We ran DFT (PBEsol) on Au$_{2}$CdGeS$_{3}$Te [Cm] and found that its energy of formation is -0.2 eV/atom.
We ran DFT-LDA on CrV2ScN [P4/mmm] (remark: doubtful: it includes the strain energy of another functional's geometry) and found that its energy of formation is -0.5 eV/atom.
We ran r2SCAN+D3(BJ) on Al$_{2}$GaTe$_{3}$ [C2/m] and found that its energy of formation is -0.4 eV/atom.
When Co$_{2}$LiSi [Fm-3m] is calculated with HSE06 hybrid DFT, the energy of formation is -0.2 eV/atom.
We ran r2SCAN+D3(BJ) on F$_{6}$Fr$_{3}$La [I4/m] (remark: doubtful: it includes the strain energy of another functional's geometry) and found that its energy of formation is -3.5 eV/atom.
When Cl$_{6}$NaSr$_{2}$Tl [R3] is calculated with PET-OMAD-S (machine-learned potential), the energy of formation is -2.1 eV/atom.
When CaRb$_{2}$Se$_{4}$Th [P2/m] is calculated with r2SCAN+rVV10, the energy of formation is -2.0 eV/atom.
When Na$_{3}$P$_{2}$SbSr$_{3}$ [P-62m] is calculated with PET-OMat-S (machine-learned potential), the energy of formation is -0.8 eV/atom.
We ran r2SCAN meta-GGA on Al$_{2}$CaGa$_{2}$O$_{7}$ [P-1] and found that its energy of formation is -2.8 eV/atom.
We ran AM05 on BaAg4La [F-43m] and found that its energy of formation is -0.1 eV/atom.
We ran HSE06 hybrid DFT on Ti6AgSn2 [P-62m] and found that its energy of formation is -0.1 eV/atom.
When Zr3MoCN3 [Amm2, No. 38] is calculated with r2SCAN+SOC, the energy of formation is -1.4 eV/atom.
When BaBiIO$_{2}$ [Cmcm] is calculated with DFT (PBEsol), the energy of formation is -1.9 eV/atom.
When Sn4SSe3 [Pmmm] is calculated with DFT (PBEsol), the energy of formation is -0.4 eV/atom.
We ran DFT-LDA on cubic F$_{6}$MgZr (remark: doubtful: it includes the strain energy of another functional's geometry) and found that its energy of formation is -3.9 eV/atom.
We ran r2SCAN+rVV10 on PbSe$_{6}$Sn$_{5}$ [C2/m] and found that its energy of formation is -0.5 eV/atom.
When La$_{2}$O$_{2}$Sr$_{2}$Te$_{3}$ [C2/m] is calculated with r2SCAN meta-GGA, the energy of formation is -2.5 eV/atom.
When GeHg$_{2}$Te$_{4}$ [I-4] is calculated with r2SCAN meta-GGA, the energy of formation is -0.1 eV/atom.
We ran TM on AgCsO$_{3}$Sn$_{2}$ [C2] (remark: doubtful: it includes the strain energy of another functional's geometry) and found that its energy of formation is -1.1 eV/atom.
When HgLa$_{2}$Pt$_{2}$ [Immm] is calculated with SevenNet-0 (machine-learned potential) (remark: doubtful: it relaxed to a cell whose proportions differ from the given one's by over 8%), the energy of formation is -1.0 eV/atom.
We ran r2SCAN+D3(BJ)-ATM on chalcopyrite InLiSe$_{2}$ and found that its energy of formation is -1.0 eV/atom.
We ran SevenNet-l3i5 (machine-learned potential) on BaAuSnGe2 [I4mm] and found that its energy of formation is -0.4 eV/atom.
When ordered AlAs$_{0.25}$P$_{0.75}$ [P3m1] is calculated with PET-OMAD-S (machine-learned potential), the energy of formation is -0.5 eV/atom.
We ran DFT (PBEsol) on PtRh$_{2}$Sn [P4/mmm] and found that its energy of formation is -0.3 eV/atom.